At the SevenNet-0 (machine-learned potential) level, La$_{6}$SnPbO$_{4}$ (space group Cmmm) (remark: doubtful: the cell and its end members may not have kept one structure) shows an energy relative to the composition-weighted average of La$_{3}$SnO$_{2}$ and La$_{3}$PbO$_{2}$ in their I4/mmm forms of -0.919 meV per atom.